Simulation summary

Within HSE06 with spin–orbit coupling, an InAs1−xPx (x = 0.3125)/AlAs1−xSbx (x = 0.9375) heterostructure, strained to GaSb (001) is found to have a CBO (AlAs0.0625Sb0.9375 − InAs0.6875P0.3125) of 1.257 eV, a VBO (InAs0.6875P0.3125 − AlAs0.0625Sb0.9375) of -0.228 eV, a theoretical bandgap of InAs0.6875P0.3125 of 0.472 eV and a theoretical bandgap of AlAs0.0625Sb0.9375 of 1.502 eV.
Within HSE06 with spin–orbit coupling, an InxAl1−xN (x = 0.125)/GaN heterostructure, strained to GaN (10−10) is found to have a CBO (GaN − In0.125Al0.875N) of -0.514 eV, a theoretical bandgap of In0.125Al0.875N of 4.139 eV and a theoretical bandgap of GaN of 3.222 eV.
an AlxGa1−xAs (x = 0.0625)/MgS1−xSex (x = 0.1875) heterostructure, strained to In0.5Al0.5P (110) was studied in HSE06 with spin–orbit coupling (remark: this method failed a lab check: barrier for electrons), where its CBO (MgS0.8125Se0.1875 − Al0.0625Ga0.9375As) equals 0.438 eV.
Within HSE06 with spin–orbit coupling, an In0.3125Ga0.6875As0.25P0.75/GaAs1−xPx (x = 0.5) heterostructure, strained to GaAs (001) is found to have a CBO (GaAs0.5P0.5 − In0.3125Ga0.6875As0.25P0.75) of 0.154 eV, a VBO (In0.3125Ga0.6875As0.25P0.75 − GaAs0.5P0.5) of -0.152 eV, a theoretical bandgap of In0.3125Ga0.6875As0.25P0.75 of 1.732 eV and a theoretical bandgap of GaAs0.5P0.5 of 1.734 eV.
an In0.625Ga0.375As0.0625P0.9375/In0.125Al0.4375Ga0.4375P heterostructure, strained to AlAs0.5625P0.4375 (001) was studied in HSE06 with spin–orbit coupling, where its CBO (In0.125Al0.4375Ga0.4375P − In0.625Ga0.375As0.0625P0.9375) equals 0.003 eV, its VBO (In0.625Ga0.375As0.0625P0.9375 − In0.125Al0.4375Ga0.4375P) equals 0.338 eV, its theoretical bandgap of In0.625Ga0.375As0.0625P0.9375 equals 1.703 eV and its theoretical bandgap of In0.125Al0.4375Ga0.4375P equals 2.044 eV.
an InAs1−xPx (x = 0.5625)/InP heterostructure, strained to InP (110) was studied in HSE06 with spin–orbit coupling, where its CBO (InP − InAs0.4375P0.5625) equals 0.158 eV, its VBO (InAs0.4375P0.5625 − InP) equals 0.307 eV, its theoretical bandgap of InAs0.4375P0.5625 equals 0.919 eV and its theoretical bandgap of InP equals 1.384 eV.
Within HSE06 with spin–orbit coupling, an AlAs1−xSbx (x = 0.8125)/InxGa1−xAs (x = 0.8125) heterostructure, strained to InAs (001) is found to have a CBO (In0.8125Ga0.1875As − AlAs0.1875Sb0.8125) of -1.256 eV, a VBO (AlAs0.1875Sb0.8125 − In0.8125Ga0.1875As) of 0.046 eV, a theoretical bandgap of AlAs0.1875Sb0.8125 of 1.472 eV and a theoretical bandgap of In0.8125Ga0.1875As of 0.262 eV.
Within a dielectric-dependent hybrid with spin–orbit coupling, a PbZrO3/PbZrxTi1−xO3 (x = 0.5) heterostructure, strained to PbZr0.5Ti0.5O3 (001) (remark: this method failed a lab check: barrier for electrons) is found to have a CBO (PbZr0.5Ti0.5O3 − PbZrO3) of -0.184 eV.
Within a dielectric-dependent hybrid with spin–orbit coupling, a β-(AlxGa1−x)2O3 (x = 0.375)/β-Al0.5In0.25Ga1.25O3 heterostructure, strained to β-Ga2O3 (010) is found to have a CBO (β-Al0.5In0.25Ga1.25O3 − β-Al0.75Ga1.25O3) of -0.542 eV, a theoretical bandgap of β-Al0.75Ga1.25O3 of 5.781 eV and a theoretical bandgap of β-Al0.5In0.25Ga1.25O3 of 5.172 eV.
an In0.125Al0.1875Ga0.6875N/GaN heterostructure, strained to GaN (0001) was studied in HSE06 with spin–orbit coupling, where its CBO (GaN − In0.125Al0.1875Ga0.6875N) equals 0.161 eV, its theoretical bandgap of In0.125Al0.1875Ga0.6875N equals 2.942 eV and its theoretical bandgap of GaN equals 3.223 eV.
Within a dielectric-dependent hybrid with spin–orbit coupling, a CaSnxTi1−xO3 (x = 0.75)/K0.5Ag0.5Ta0.75Sb0.25O3 heterostructure, strained to K0.5Ag0.5Ta0.75Sb0.25O3 (001) (remark: this method failed a lab check: barrier for electrons) is found to have a CBO (K0.5Ag0.5Ta0.75Sb0.25O3 − CaSn0.75Ti0.25O3) of -0.941 eV.
an In0.8125Al0.1875As0.5P0.5/InxGa1−xP (x = 0.8125) heterostructure, strained to In0.8125Ga0.1875P (110) was studied in HSE06 with spin–orbit coupling, where its CBO (In0.8125Ga0.1875P − In0.8125Al0.1875As0.5P0.5) equals -0.018 eV, its VBO (In0.8125Al0.1875As0.5P0.5 − In0.8125Ga0.1875P) equals 0.257 eV, its theoretical bandgap of In0.8125Al0.1875As0.5P0.5 equals 1.285 eV and its theoretical bandgap of In0.8125Ga0.1875P equals 1.524 eV.
In0.625Al0.375As/In0.6875Ga0.3125As on In0.6875Ga0.3125As(001) was studied in HSE06 with spin–orbit coupling, where its CBO (In0.6875Ga0.3125As − In0.625Al0.375As) equals -0.460 eV, its VBO (In0.625Al0.375As − In0.6875Ga0.3125As) equals -0.180 eV, its theoretical bandgap of In0.625Al0.375As equals 1.098 eV and its theoretical bandgap of In0.6875Ga0.3125As equals 0.457 eV.
Within a dielectric-dependent hybrid with spin–orbit coupling, a BaTiO3/KxNa1−xSbO3 (x = 0.5) heterostructure, strained to SrTiO3 (001) (remark: this method failed a lab check: barrier for electrons) is found to have a CBO (K0.5Na0.5SbO3 − BaTiO3) of -1.590 eV.
an InAs/Zn0.4375Cd0.5625S0.3125Te0.6875 heterostructure, strained to GaSb (110) was studied in HSE06 with spin–orbit coupling (remark: this method failed a lab check: barrier for electrons), where its CBO (Zn0.4375Cd0.5625S0.3125Te0.6875 − InAs) equals 0.799 eV.
Within HSE06 with spin–orbit coupling, a GaAs1−xSbx (x = 0.8125)/InAs heterostructure, strained to Al0.8125Ga0.1875Sb (001) is found to have a CBO (InAs − GaAs0.1875Sb0.8125) of -0.585 eV, a VBO (GaAs0.1875Sb0.8125 − InAs) of 0.509 eV, a theoretical bandgap of GaAs0.1875Sb0.8125 of 0.268 eV and a theoretical bandgap of InAs of 0.193 eV.